{"formula": "NaSiSrTe", "sg": "#81", "xc": "r2SCAN+rVV10", "crystallographic density Dx [g/cm3]": 3.44, "energy relative to the most stable decomposition products [meV per atom]": 173, "cohesive energy per atom [eV atom⁻¹]": 3.51}
{"formula": "FLi3S", "sg": "#221", "xc": "r²SCAN", "crystallographic density Dx [g/cm3]": 2.10, "energy relative to the most stable decomposition products [meV per atom]": 81, "cohesive energy per atom [eV atom⁻¹]": 3.81}
{"formula": "Hf4Sc18Zn41", "sg": "#1", "xc": "r²SCAN", "crystallographic density Dx [g/cm3]": 6.46, "energy relative to the most stable decomposition products [meV per atom]": 24, "cohesive energy per atom [eV atom⁻¹]": 2.87, "N(EF) [per eV per atom]": 0.53}
{"formula": "D022 Pd3Ta", "sg": "#139", "xc": "r²SCAN", "crystallographic density Dx [g/cm3]": 13.68, "energy relative to the most stable decomposition products [meV per atom]": -53, "cohesive energy per atom [eV atom⁻¹]": 5.55, "N(EF) [per eV per atom]": 0.33}
{"formula": "WSiP3", "sg": "R3m", "xc": "r²SCAN", "crystallographic density Dx [g/cm3]": 5.53, "energy relative to the most stable decomposition products [meV per atom]": 4, "cohesive energy per atom [eV atom⁻¹]": 4.90}
{"formula": "GdO16VZr6", "sg": "#1", "xc": "r²SCAN", "crystallographic density Dx [g/cm3]": 5.87, "cohesive energy per atom [eV atom⁻¹]": 7.22}
{"formula": "Zr8Al5N4", "sg": "P63/m", "xc": "r²SCAN", "crystallographic density Dx [g/cm3]": 5.66, "energy relative to the most stable decomposition products [meV per atom]": 80, "cohesive energy per atom [eV atom⁻¹]": 6.01, "N(EF) [per eV per atom]": 0.27}
{"formula": "GeMgSr3Te2", "sg": "#129", "xc": "r2SCAN+rVV10", "crystallographic density Dx [g/cm3]": 4.48, "energy relative to the most stable decomposition products [meV per atom]": 36, "cohesive energy per atom [eV atom⁻¹]": 3.80}
{"formula": "CuMgS3Sc", "sg": "#160", "xc": "r²SCAN", "crystallographic density Dx [g/cm3]": 3.24, "cohesive energy per atom [eV atom⁻¹]": 4.59}
{"formula": "Mo2NiO7", "sg": "#2", "xc": "r2SCAN+U+rVV10", "crystallographic density Dx [g/cm3]": 5.40, "energy relative to the most stable decomposition products [meV per atom]": 41}
{"formula": "MgNd2O2Sb2Zn", "sg": "#115", "xc": "HSE", "crystallographic density Dx [g/cm3]": 6.34, "energy relative to the most stable decomposition products [meV per atom]": 94}
{"formula": "Au7CuInNb", "sg": "#8", "xc": "HSE", "crystallographic density Dx [g/cm3]": 15.84, "energy relative to the most stable decomposition products [meV per atom]": 33}
{"formula": "beta-Ga2Se3", "sg": "#9", "experiment": "Ga2Se3 (phase not stated): cohesive energy = 3.37 eV per atom (heats of formation)", "xc": "r2SCAN+rVV10", "crystallographic density Dx [g/cm3]": 5.08, "energy relative to the most stable decomposition products [meV per atom]": -24, "cohesive energy per atom [eV atom⁻¹]": 3.53}
{"formula": "AlLu2Ru", "sg": "#225", "xc": "r²SCAN", "crystallographic density Dx [g/cm3]": 10.02, "cohesive energy per atom [eV atom⁻¹]": 5.09, "N(EF) [per eV per atom]": 0.496}
{"formula": "Cd6HfO8", "sg": "Fm-3m", "xc": "r²SCAN", "crystallographic density Dx [g/cm3]": 7.88, "energy relative to the most stable decomposition products [meV per atom]": 67, "cohesive energy per atom [eV atom⁻¹]": 4.07}
{"formula": "C2O6Pb", "sg": "#148", "xc": "r²SCAN", "crystallographic density Dx [g/cm3]": 4.79, "energy relative to the most stable decomposition products [meV per atom]": 101, "cohesive energy per atom [eV atom⁻¹]": 5.06}